First-principles data

1. SnSr$_{3}$Se (P3m1): r2SCAN meta-GGA conduction-band effective mass 0.23 m0
2. KTcO4 (I41/a), at 3 GPa: BLYP conduction-band effective mass 2.46 m0
3. alpha-berlinite (AlPO$_{4}$): optB88-vdW conduction-band effective mass 0.54 m0
4. alpha-Si$_{3}$N$_{4}$ (P31c), -3% isotropic strain within the (0001) plane: DFT (PBE) (remark: doubtful) conduction-band effective mass 0.79 m0 [experiment: Si3N4 (amorphous): electron mass 0.5 m_e (film, approximate value)]
5. ordered Sn$_{0.25}$Ge$_{0.25}$Si$_{0.5}$O$_{2}$ (P3): PBEsol+D3(BJ) conduction-band effective mass 0.71 m0
6. ordered PbGe$_{0.5}$Si$_{0.5}$O$_{4}$ (C2/m), at the lattice parameters of Sn$_{2}$GeSiO$_{8}$: mBJ conduction-band effective mass 0.29 m0
7. zinc-blende GaP (F-43m), +4.5% shear strain between [110] and [001]: PBEsol+D3(BJ) (remark: doubtful) conduction-band effective mass 0.19 m0 [experiment: GaP (F-43m): electron mass 0.25 m_e (n-type, cyclotron mass, B along [100], pulsed-field cyclotron resonance)]
8. Tl3AsSe3 (R3m): revPBE conduction-band effective mass 0.34 m0